r2SCAN meta-GGA run on Al2AuHf (P4/mmm, #123) finished: average imaginary part of the interband relative permittivity (800–2500 nm) = 18
r2SCAN meta-GGA run on Ca3Pd4P4 (Immm) finished: worst-axis resistivity scaling figure of merit ρ0 × λ = 23.1 ×10⁻¹⁶ Ω m²